DFT results

According to RPBE, the (011) surface of Co3NiAlSi3 (Pm) has an Ead of C using RPBE of 2.49 eV.
At the RPBE level, Mo3B2 (P4/mbm) (remark: +1.52 eV on another face) shows an Ead of C using RPBE of 1.91 eV.
According to RPBE, a (001)-oriented WSi surface (P4/nmm) (slab: large) has an Ead of C using RPBE of 1.69 eV, an Ead of O using RPBE of -0.11 eV and a carbon adsorption energy minus oxygen adsorption energy calculated with the RPBE functional of 1.81 eV.
At the RPBE level, a (101)-oriented NdNiGe surface (Pnma) shows an Ead of C using RPBE of 2.61 eV.
According to RPBE, the (10-10) surface of Fe3Si (P63/mmc) has an Ead of C using RPBE of 1.88 eV, an Ead of O using RPBE of 0.11 eV and a carbon adsorption energy minus oxygen adsorption energy calculated with the RPBE functional of 1.77 eV.
According to RPBE, a (11-21)-oriented AcPdTl surface (P-62m) has an Ead of C using RPBE of 3.36 eV, a CH3 adsorption energy using the revised PBE functional of Hammer, Hansen and Nørskov of 0.70 eV and a DFT-RPBE adsorption energy of atomic carbon minus that of CH3 of 2.65 eV.
At the RPBE level, the (210) surface of Mn2FeNiGe2 (P21/m) (slab: large) shows an Ead of C using RPBE of 2.11 eV, an Ead of O using RPBE of -0.30 eV and a carbon adsorption energy minus oxygen adsorption energy calculated with the RPBE functional of 2.41 eV.
At the RPBE level, a (111)-oriented DyCu4Ag surface (F-43m) shows an Ead of C using RPBE of 3.25 eV.
At the RPBE level, a (010)-oriented PaBeAl3C4 surface (Cm) shows an Ead of C using RPBE of 0.43 eV.
According to RPBE, the (111) surface of ThCu4Zn (F-43m) has an Ead of C using RPBE of 2.98 eV.
At the RPBE level, the (12-31) surface of Sc2Ni12P7 (P-6) shows an Ead of C using RPBE of 2.65 eV, an Ead of O using RPBE of -0.46 eV and a carbon adsorption energy minus oxygen adsorption energy calculated with the RPBE functional of 3.11 eV.
According to RPBE, the (11-20) surface of Ni2Ga2Ge (P-3m1) has an Ead of C using RPBE of 3.76 eV, a CH3 adsorption energy using the revised PBE functional of Hammer, Hansen and Nørskov of 1.03 eV and a DFT-RPBE adsorption energy of atomic carbon minus that of CH3 of 2.73 eV.
According to RPBE, a (11-21)-oriented ThPtIn surface (P-62m) has an Ead of C using RPBE of 2.35 eV.
At the RPBE level, a (100)-oriented Cu2Sb-type MnFeAs surface (slab: large) shows an Ead of C using RPBE of 2.06 eV, an Ead of O using RPBE of -0.84 eV and a carbon adsorption energy minus oxygen adsorption energy calculated with the RPBE functional of 2.90 eV.
According to RPBE, Co2Ni5Ga4Sb4 (R3m) has an Ead of C using RPBE of 2.95 eV.
At the RPBE level, the (100) surface of FeSi-type RuSi (P213) shows an Ead of C using RPBE of 2.61 eV.
At the RPBE level, the (0001) surface of Pt5Ag4B (P31m) (slab: large) shows an Ead of C using RPBE of 3.14 eV, a CH3 adsorption energy using the revised PBE functional of Hammer, Hansen and Nørskov of 1.08 eV and a DFT-RPBE adsorption energy of atomic carbon minus that of CH3 of 2.06 eV.
According to RPBE, a (1110)-oriented TiNi6Pt4ZnAl8 surface (P4/mmm) has an Ead of C using RPBE of 2.70 eV.
According to RPBE, the (10-10) surface of NiSn (P63/mmc) (slab: large) has an Ead of C using RPBE of 3.39 eV, a CH3 adsorption energy using the revised PBE functional of Hammer, Hansen and Nørskov of 0.74 eV and a DFT-RPBE adsorption energy of atomic carbon minus that of CH3 of 2.65 eV.
According to RPBE, a (10-10)-oriented manganese monogermanide surface (P63/mmc) (slab: large) has an Ead of C using RPBE of 2.84 eV, an Ead of O using RPBE of 0.09 eV and a carbon adsorption energy minus oxygen adsorption energy calculated with the RPBE functional of 2.76 eV.
At the RPBE level, the (10-10) surface of Mg2IrCu3 (P63/mmc) shows an Ead of C using RPBE of 3.03 eV.
At the RPBE level, a (110)-oriented zinc-blende silicon carbide surface (slab: large) shows an Ead of C using RPBE of 2.61 eV.
According to RPBE, the (001) surface of Pt19Ag6Au5B4 (P1) has an Ead of C using RPBE of 3.37 eV, a CH3 adsorption energy using the revised PBE functional of Hammer, Hansen and Nørskov of 0.66 eV and a DFT-RPBE adsorption energy of atomic carbon minus that of CH3 of 2.71 eV.
According to RPBE, a (010)-oriented CrB-type zirconium monosilicide surface has an Ead of C using RPBE of 2.24 eV.